Q: What does one-shot HSE06 on r²SCAN+rVV10 orbitals and geometries give for a freestanding (011)-oriented nonpolar Pbcn ZrO2 thin film with a thickness of 5 cation layers (Miller indices referred to a 5.0 × 5.6 × 5.2 Å cell, clean surface) (remark: not checked against measurements; the Pbcn crystal isn't quite a minimum; it may have no barrier to the lower form; only metastable)?
A: The surface energy (mean of both faces) is 1.6 J/m² and the energy relative to the bulk monoclinic (P21/c) phase is 870.6 meV per cation.